First-principles data

In₂Sn₇ (R3̄m) by r²SCAN → ΔEf 0.09 eV/atom
Mn₂FeVO₆ (R3) by r²SCAN+U → ΔEf -2.09 eV/atom
TaNi₃ (Pmma) by r²SCAN → ΔEf -0.33 eV/atom
K₂CoO₃ (Cmcm) by HSE → ΔEf -1.28 eV/atom
C₄H₄I₂ (P1̄) by r²SCAN+D4 → ΔEf 0.17 eV/atom
Cs3RbTe6 (Pm) by r²SCAN → ΔEf -0.90 eV/atom
tungsten trichloride (WCl₃) (Immm) by r²SCAN+U+rVV10 → ΔEf -0.99 eV/atom
CaReO₃ (R3̄c) by r²SCAN → ΔEf -2.29 eV/atom
CsYCd₂Te₄ (P3m1) by r²SCAN → ΔEf -1.10 eV/atom
LiBiP2O7 (C2) by r²SCAN → ΔEf -2.21 eV/atom
LiMnF₃ (Pm3̄m) by r²SCAN+U → ΔEf -2.72 eV/atom
Li₃MgTaO₅ (P1̄) by r²SCAN → ΔEf -2.77 eV/atom
La₃V₂N₆ (I4/mmm) by r²SCAN → ΔEf -1.53 eV/atom
Cr₃TeBr₆F (P3m1) by r²SCAN+rVV10 → ΔEf -1.16 eV/atom
distrontium silicate (Sr₂SiO₄) (Pnma) by r²SCAN → ΔEf -3.24 eV/atom [experiment: formation enthalpy -2305 kJ/mol, or -3.413 eV/atom (orthorhombic, 298 K)]
Li₂AgSb (F4̄3m) by GGA-PBE → ΔEf -0.46 eV/atom